Computed values

Crystal & Symmetry & Case & lab value & Method & Remark & Result \\
\hline
Ga$_{2}$TeSe & P$\bar{6}$m2, No. 187 & [11$\bar{2}$0] axis strained uniaxially by -2% & - & PBE+D3(BJ) & - & mean atomic volume 26.9 Å³ per atom \\
AgYO$_{2}$ & P6$_{3}$/mmc, No. 194 & ε$_{biax}$ = -1.5% in the (11$\bar{2}$0) plane, all other strains zero & - & HSE06@PBE & - & calculated direct band gap 4.306 eV \\
Ag$_{2}$Sc$_{2}$TeSe$_{3}$ & Fmm2, No. 42 & - & - & PBE & - & hole effective mass (harmonic mean over directions) 0.820 m0 \\
cubic SrTiO3 & Pm-3m & started as Pm-3m & density 5.12 g/cm³ (tausonite, cubic perovskite), a = 3.91 Å (single crystal, 298 K, (110)-oriented substrate, X-ray diffraction) & LDA & - & ρ 5.291 g/cc; average nearest-neighbour interatomic distance 2.091 angstrom; a-axis length 3.862 angstrom; d$_{min}$(Ti–any atom) 1.931 angstrom \\
BaSrFeBiO6 & F-43m & at 2 GPa & - & optB86b-vdW & not the ground state & maximum atom-resolved spin moment 2.432 Bohr magnetons \\
SrPtZn & Ima2, No. 46 & biaxially strained by +1.6% in the (001) plane & - & PBE & - & a-axis length 4.779 angstrom; b-axis lattice constant 8.011 angstrom; c-axis length 7.248 angstrom; ρ 8.332 g/cc; average nearest-neighbour interatomic distance 2.777 angstrom; shortest center-to-vertex distance in the Zn coordination polyhedron 2.582 angstrom \\
rutile GeO$_{2}$ & P4$_{2}$/mnm, No. 136 & constrained to the VO$_{2}$ lattice & - & PBEsol & - & average nearest-neighbour interatomic distance 1.865 angstrom; mean Ge-site bond distance (CN = 6) 1.902 angstrom \\
cubic SrZrO$_{3}$ & - & at p = 2.5 GPa & - & PBE0@PBE & - & calculated band gap E$_{g}$ 5.91 eV \\
Nb$_{2}$Ru$_{3}$Co$_{3}$ & P$\bar{4}$m2, No. 115 & [100] axis strained uniaxially by +1% & - & PET-OMat-S (machine-learned potential) & - & mean atomic volume 13.6 Å³ per atom \\
SnGe3O8 & Pmmm & +3% biaxial strain in the (001) plane, other dimensions held & - & PBE & - & calculated band gap E$_{g}$ 0.00 eV \\
MgZn5O6 & R3 & - & - & SevenNet-l3i5+D3(BJ) (machine-learned potential) & - & G$_{VRH}$ 37.83 GPa; polycrystalline Young's modulus (Hill) 103.7 GPa; C$_{11}$ 189.0 GPa; C$_{12}$ 117.3 GPa; C$_{13}$ 100.6 GPa; C$_{33}$ 186.2 GPa \\
ScAl$_{3}$O$_{6}$ & R3, No. 146 & biaxially strained by -1.5% in the (0001) plane & - & MACE-MPA-0 (machine-learned potential) & - & mean atomic volume 9.3 Å³ per atom \\
Mo$_{3}$VS$_{8}$ & Pmm2, No. 25 & biaxially strained by +1% in the (010) plane & - & r2SCAN & - & density of states N(E) averaged over approximately E$_{F}$ ± 0.4 eV 0.227 states/eV per atom \\
Zr$_{4}$CrC$_{2}$N$_{3}$ & I4/mmm, No. 139 & - & - & LDA (VWN) & - & magnetization M 0.26 Bohr magnetons per atom \\
CdMnO2 & C2/m & +0.8% uniaxial strain along [100] & - & PBE & - & calculated band gap E$_{g}$ 0.00 eV \\
Sn$_{2}$AuIn & Fm$\bar{3}$m, No. 225 & - & - & rSCAN & - & calculated band gap E$_{g}$ 0.00 eV \\